DFT results

- Zr6BSnSi (space group P-6): WC density of states within about 0.2 eV of the Fermi level 0.721 states/eV per atom
- TaVSe2Te2 (space group P-6m2), on the lattice of TaNbSe2Te2: LDA (VWN) density of states within about 0.2 eV of the Fermi level 1.025 states/eV per atom, spin polarisation near the Fermi level -21.24 %, largest spin moment on one atom 0.616 μB
- CrPtAs (space group P-62m): PBE (remark: doubtful) density of states within about 0.2 eV of the Fermi level 0.266 states/eV per atom, spin polarisation near the Fermi level 22.82 %
- 1T-titanium diselenide: rev-vdW-DF2 density of states within about 0.2 eV of the Fermi level 0.309 states/eV per atom, mean Fermi velocity 3.856 10⁵ m/s
- WTiSe3Te, sheet, -1.5% biaxial strain in its plane: PBE density of states within about 0.2 eV of the Fermi level 0.558 states/eV per atom, energy relative to the unstrained cell 5.703 meV/atom, mean in-plane stress, positive in tension -1.729 N/m
- Si4CGe3 (space group Amm2), +3% uniaxial strain along [100], other dimensions held: PBE density of states within about 0.2 eV of the Fermi level 0.125 states/eV per atom
- ψ-Au3In2: PBEsol density of states within about 0.2 eV of the Fermi level 0.271 states/eV per atom
- Heusler AuAgZn2: PBEsol+D3(BJ) density of states within about 0.2 eV of the Fermi level 0.242 states/eV per atom, mean Fermi velocity 14.29 10⁵ m/s
- Cr4GaAlC2 (space group P-6m2), -1% biaxial strain in the (0001) plane: PBE density of states within about 0.2 eV of the Fermi level 0.820 states/eV per atom, energy relative to the unstrained cell 2.506 meV/atom, mean in-plane stress, positive in tension -3.771 GPa
- Mo3Mn3IrAu (space group Pm): LDA density of states within about 0.2 eV of the Fermi level 1.063 states/eV per atom
- Ta2O4Se (space group C2/m), at 6 GPa: TPSS density of states within about 0.2 eV of the Fermi level 0.191 states/eV per atom
- Mg6CuSn (space group Amm2), +3% biaxial strain in the (001) plane: PBE density of states within about 0.2 eV of the Fermi level 0.397 states/eV per atom, mean in-plane stress, positive in tension 1.552 GPa